Computed values

| crystal | symmetry | case | theory | remark | net spin on the atom (in its Voronoi cell) [electrons] |
|---|---|---|---|---|---|
| alpha-quartz silica | - | germanium–fluorine defect pair (Ge_Si–F_i), charge 0, spin 1/2, about C1 symmetry, nucleus: Si with 4 O at 1.60 to 1.63 Å, 2.93 Å from the atom with the most spin | r2SCAN on HSE06 geometries | HSE06, which gave the structure, may spread the hole too far | -0.001 |
| beta-Si3N4 | P63/m | P on Si's site next to a vacancy of N, charge -3, spin 1/2, on the N site with 3 Si at a mean 1.74 Å, about Cs symmetry, nucleus: Si with 4 N at 1.62 to 1.77 Å, 3.41 Å from the atom with the most spin | PBEsol on HSE06 geometries | its atoms moved far from the named sites | 0.002 |
| silicon-I | - | aluminum–indium defect pair (Al_Si–In_Si), charge -1, spin 1/2, about C3v symmetry, nucleus: Si with 3 Si at 2.34 to 2.35 Å and 1 Al at 2.39 Å, 2.39 Å from the atom with the most spin, mean of 3 alike | DD-PBE0 on HSE06 geometries | - | 0.026 |
| 4H-silicon carbide | No. 186 | chromium on the silicon site, 4H polytype, charge +1, spin 1/2, on the hexagonal site of Si, about C1 symmetry, nucleus: Si with 4 C at 1.88 to 1.91 Å, 3.1 Å from the atom with the most spin, mean of 3 alike | DD-PBE0 on HSE06 geometries | - | 0.005 |